Calculations on the (10-10) surface of InTeS$_2$ (space group R-3m) (6.5 Å slab) with optB86b-vdW (remark: doubtful) yield an average DOS within approximately ±0.2 eV of the Fermi level of 0.286 states/eV per atom.
With r2SCAN, we obtain for a substitutional P impurity at the Te site in Sc$_3$Sb$_2$Te (space group P6$_3$/mmc) (1 out of 6) an a of 4.144 Å, a unit-cell parameter c of 20.31 Å, an avg. dopant–NN distance (6 neighbors) of 2.787 Å and a relative change in volume per atom of -1.378 %.
Calculations on the (100) surface of AgInGeO4 (space group I-4) (13.5 Å film) with SOGGA yield a conduction band minimum below the vacuum level of 6.22 eV.
Calculations on the (001) surface of barium sulfate (space group Pnma) (7.1 Å slab) with r²SCAN+D3(BJ) yield a conduction band minimum below the vacuum level of 0.91 eV.
With vdW-DF-C09, we obtain for the (010) surface of potassium gold cadmium sulfide KAuCdS$_2$ (space group P2/c) (10.7 Å slab) a surface energy σ of 0.72 J m⁻².
Calculations on a substitutional Al impurity at the Zn site (site 2 of 2) in cadmium mercury zinc telluride Cd$_2$Hg$_3$Zn$_3$Te$_8$ (space group P-4) (1 out of 6) with r2SCAN yield an a of 6.468 Å, a unit-cell parameter c of 12.65 Å, an avg. dopant–NN distance (4 neighbors) of 2.665 Å and a relative change in volume per atom of 1.185 %.
With HSE06, we obtain for a substitutional In impurity at the Pd site (4-fold site) in intermetallic La$_2$Pd$_3$IrSn$_4$ (space group C222) (1 out of 9) an average DOS within approximately ±0.4 eV of the Fermi level of 0.437 states/eV per atom.
With r2SCAN, we obtain for Hf$_4$SeS (space group P-6m2) an a of 3.410 Å and a unit-cell parameter c of 11.98 Å.
Calculations on intermetallic Al$_3$NiPt (space group P3m1) with PBEsol+DMFT yield a maximum dynamically screened moment of a d shell in the paramagnetic state of 0.014 Bohr magnetons, a max. d-shell μ$_{inst}$ of 0.946 Bohr magnetons and a QP mass enhancement of 1.052.
With PBEsol, we obtain for a neutral Bi vacancy in Ba4BiSe2 (space group I41/amd) (28-atom cell, from the pure elements) a formation energy of 3.30 eV.
With MACE-MPA-0 (machine-learned potential), we obtain for the (110) surface of intermetallic Fe$_5$GaAl$_4$ (space group P4/mmm) (4.0 Å slab) a surface energy σ of 1.47 J m⁻².
With HSE06, we obtain for the (010) surface of TlCNS (space group Pbcm) (10.0 Å film) a conduction band minimum below the vacuum level of 3.19 eV.
With MACE-MPA-0 (machine-learned potential), we obtain for intermetallic Mg$_3$Ag$_2$Ga$_4$Al$_2$ (space group P-3m1) (remark: without LO-TO splitting) a top zone-centre optical mode of 212 1/cm.
Calculations on the (110) surface of intermetallic SrMg$_4$ (space group I4/m) (20.3 Å slab) with rev-vdW-DF2 (remark: doubtful: it includes the strain energy of another functional's geometry) yield a surface energy σ of 0.64 J m⁻².
Calculations on intermetallic IrNi (space group Pmmn) with PBEsol yield a cell volume per atom of 12.4 Å^3/atom.
With PBEsol, we obtain for the (100) surface of zirconium ruthenium germanide Zr$_2$RuGe$_2$ (space group P4/mbm) (16.1 Å slab) a work function Φ of 3.99 eV.